Simulation summary

NaAgO2 (Pmmm)
functional: LDA (VWN)
calculated smallest direct gap: 0.761 eV

CuSiNS (R3m)
functional: PET-MAD-S 1.6 (machine-learned potential)
volume: 19.5 Å³/atom

intermetallic BaSr4Ca4 (#139)
functional: SevenNet-l3i5 (machine-learned potential)
bulk modulus: 14 GPa

C4H7I2NTe2 (#9), +3.6% [001] uniaxial strain
functional: r2SCAN meta-GGA
remark: doubtful
mean electron mass: 2.83 m_e

zinc titanium fluoride ZnTiF6 (#163)
functional: DFT-LDA
bulk modulus: 79 GPa

AgCNS (C2/c), -3% uniaxial strain along [100]
functional: r2SCAN meta-GGA
longest distance from S to its first shell of neighbours: 1.638 Å
mean transverse strain: 1.299 %

SbCl5 (P63/mmc), at 1 GPa
functional: DD-RSH-CAM
calculated band gap: 4.61 eV

LaY2O4I (P4/mmm)
functional: DFT (PBEsol)
bulk modulus: 64 GPa

barium scandium oxide Ba3Sc4O9 (#148), (0001)-plane biaxial strain: -3%
functional: HSE06 hybrid DFT
calculated band gap: 5.01 eV

Sr2BiSbO6 (#148)
functional: HLE17
onset of strong absorption (10 per μm): 3.266 eV
reflectance at 589 nm: 14.14 %
refractive index at 589 nm: 2.205
extinction coefficient at 589 nm: 0.000
refractive index at 193 nm: 2.018
extinction coefficient at 193 nm: 0.898

cobalt telluride Co2Te (#63)
functional: SCAN+rVV10
net moment: 0.96 μB/atom

SmNiRuGe2 (I-4m2), at 1.5 GPa
functional: DFT (PBEsol)
density of states within about 0.2 eV of the Fermi level: 2.010 states/eV per atom
spin polarisation near the Fermi level: 78.24 %
largest spin moment on one atom: 5.548 μB

ScTiCu (P4/nmm)
functional: PET-OMat-S (machine-learned potential)
shear modulus (Hill average): 42.18 GPa
Young's modulus (Hill average): 109.7 GPa
elastic constant C11: 139.6 GPa
elastic constant C12: 50.53 GPa
elastic constant C13: 76.06 GPa
elastic constant C33: 140.8 GPa

rubidium tantalum sulfide Rb3TaS4 (#217)
functional: SCAN
volume: 32.3 Å³/atom

Pb2SiGe2 (#160), keeping the Sn2SiGe2 lattice
functional: optB88-vdW
density of states within about 0.2 eV of the Fermi level: 0.190 states/eV per atom

In2AlGa2P4As (Cm), +2.4% uniaxial strain along [100]
functional: PET-OMat-S (machine-learned potential)
energy relative to the unstrained cell: 4.497 meV/atom
uniaxial stress, positive in tension: 2.532 GPa

BaMnBi2O8 (C2/m)
functional: HSE06 hybrid DFT
net moment: 0.25 μB/atom

Ba2GaO3Br (#129), keeping the Ba2InO3Br lattice
functional: DFT (PBEsol)
remark: doubtful
hole mass (harmonic mean over directions): 2.494 m_e

PbGe2Si5 (#25), at 2 GPa
functional: B1WC
onset of strong absorption (10 per μm): 2.342 eV
reflectance at 589 nm: 38.83 %
refractive index at 589 nm: 4.291
refractive index at 193 nm: 1.222
extinction coefficient at 193 nm: 3.026

titanium chromium carbide Ti3CrC4 (#65)
functional: MACE-MPA-0 (machine-learned potential)
remark: without LO-TO splitting
top optical phonon: 724 cm-1

monoclinic ZnWO4, at 10 GPa
functional: HSE06 hybrid DFT
calculated band gap: 4.44 eV

Ta2Au9Ni (P4/mmm)
functional: SevenNet-0 (machine-learned potential)
shear modulus (Hill average): 8.86 GPa
Young's modulus (Hill average): 26.09 GPa
elastic constant C11: 170.7 GPa
elastic constant C12: 156.2 GPa
elastic constant C13: 147.7 GPa
elastic constant C33: 167.3 GPa

intermetallic Hf2RhCu3 (#99)
functional: PET-MAD-S 1.6 (machine-learned potential)
lowest optical phonon at the zone centre (negative if imaginary): 67.04 cm⁻¹

osmium oxide OsO3 (#191)
functional: PBEsol+SOC
volume: 10.4 Å³/atom